First-principles data

Calculations on the zirconium niobium carbide Zr<sub>3</sub>NbC<sub>4</sub> (Cmmm) with r²SCAN yield a volume of 13 Å³ per atom.
Calculations on iron(III) vanadate (P-1) with r2SCAN+U+rVV10 yield an electron mass (along [10−1]) of 3.6 m_e, an electron mass (at 13° from [101]) of 18 m_e and an electron mass (at 7° from the normal to the ac plane) of 31 m_e.
Calculations on intermetallic CoNi<sub>2</sub>Cu<sub>2</sub> (P-3m1) with r²SCAN yield a states at the Fermi level of 0.75 per eV per atom.
With r²SCAN, we obtain for the strontium palladium iridium oxide SrPdIrO<sub>6</sub> (P-31c) a field gradient Vzz (Sr) of -5.26 ×10²¹ V/m², a field gradient's asymmetry (Sr) of 0.00, a quadrupole coupling size (Sr) of 38.8 MHz, a highest NQR line (Sr) of 6.46 MHz, a field gradient Vzz (O) of -8.38 ×10²¹ V/m² and a field gradient's asymmetry (O) of 0.80.
With HSE06, we obtain for the silver manganese chromium selenide AgMnCr<sub>4</sub>Se<sub>8</sub> (F-43m) a calculated gap of one spin of 2.51 eV.
With r2SCAN+rVV10, we obtain for C<sub>38</sub>H<sub>34</sub>Br<sub>2</sub>P<sub>2</sub>Pd (P-1) a hole mass (at 25° from [1−1−1]) of 31 m_e and a hole mass (at 19° from [1−11]) of 34 m_e.
With HSE06, we obtain for K<sub>2</sub>Cu(C<sub>2</sub>O<sub>4</sub>)<sub>2</sub>·4H<sub>2</sub>O (P2<sub>1</sub>/c) a calculated least direct gap of 4.57 eV.
With r²SCAN, we obtain for intermetallic Ca<sub>3</sub>Au<sub>4</sub>Ga<sub>4</sub> (Immm) a states at the Fermi level of 0.42 per eV per atom.
With r²SCAN, we obtain for intermetallic Ta<sub>3</sub>Mo<sub>8</sub> (C2/m) a states at Fermi level with spin-orbit coupling of 0.46 per eV per atom.
With r2SCAN+rVV10, we obtain for Cs3Sn2Br7 (I4/mmm) an energy above hull of 9 meV/atom, a cohesive energy of 3.10 eV/atom, a density of 4.08 g/cm³ and a formation energy with spin-orbit coupling of -1.458 eV/atom.
Calculations on CuNiMnTe3 (P21/m) with HSE06 yield a calculated band gap of 0.0 eV.
Calculations on the strontium iridium platinum germanide SrIrPtGe<sub>2</sub> (P4/nmm) with r²SCAN yield a calculated band gap of 0.0 eV.
Calculations on the mercury indium chloride Hg<sub>5</sub>In<sub>4</sub>Cl<sub>4</sub> (C2/m) with r2SCAN+rVV10 yield a states at Fermi level with spin-orbit coupling of 0.17 per eV per atom.
Calculations on intermetallic Hf<sub>6</sub>ZnBi<sub>2</sub> (P-62m) with r²SCAN yield a reflectance (450 nm) of 45 %, a reflectance (550 nm) of 51 %, a reflectance (633 nm) of 53 % and a reflectance (650 nm) of 53 %.
With r2SCAN+rVV10, we obtain for the rubidium praseodymium neptunium sulfide Rb<sub>4</sub>Pr<sub>3</sub>NpS<sub>8</sub> (R-3m) a net moment without 4f moments of 4 μB per formula unit and a magnetisation without 4f moments of 0.099 T.
Calculations on intermetallic CaLaAl<sub>2</sub> (Amm2) with r²SCAN yield a plasma frequency of 2.46 eV, a rms Fermi velocity of 2.79 ×10⁵ m/s, a resistivity times mean free path of 24.3 ×10⁻¹⁶ Ω m², a lowest plasma frequency of 2.05 eV, a highest plasma frequency of 2.76 eV and a resistivity times mean free path along best axis of 22.2 ×10⁻¹⁶ Ω m².
With r²SCAN, we obtain for intermetallic Sc<sub>2</sub>Ni<sub>2</sub>Sn (Immm) a resistivity times mean free path along worst axis of 36.1 ×10⁻¹⁶ Ω m².
Calculations on lithium magnesium orthophosphate (Pnma) with r²SCAN yield a mean Bader basin volume (Li) of 3.0 Å³, a mean Bader basin volume (Mg) of 4.8 Å³, a mean Bader basin volume (P) of 2.7 Å³ and a mean Bader basin volume (O) of 14.8 Å³.
Calculations on the francium potassium europium bromide Fr<sub>2</sub>KEuBr<sub>6</sub> (Fm-3m) with r2SCAN+rVV10 yield a net magnetic moment of 0.6 μB per atom.
With r2SCAN + spin-orbit coupling, we obtain for the gold aluminum telluride AuAl<sub>5</sub>Te<sub>8</sub> (P-42m) a valence spin splitting of 0.00 meV, a conduction spin splitting of 0.00 meV and a conduction spin splitting coefficient α of 0.20 eV Å.
With r2SCAN+U, we obtain for CoLiP<sub>2</sub>O<sub>7</sub> (P1) a distance to the next valence band of its spin of 0.07 eV.
Calculations on intermetallic Au<sub>4</sub>Zn<sub>3</sub> (I4/mmm) with r²SCAN yield a permittivity at 633 nm (ε1) of -20 and a permittivity at 633 nm (ε2) of 8.4.
With r²SCAN, we obtain for Y2Ni2Ag (P4/mbm) a mean Bader basin volume (Y) of 15.5 Å³, a mean Bader basin volume (Ni) of 19.8 Å³ and a mean Bader basin volume (Ag) of 25.4 Å³.
Calculations on Pb<sub>2</sub>Cs<sub>3</sub>I<sub>2</sub>Cl<sub>5</sub> (I4/mmm) with HSE06 yield a calculated band gap of 3.0 eV.